The (10-10) surface of Os₄Ta₃Li in R-3m, #166 was studied in r²SCAN, where its surface energy equals 3.29 J/m2.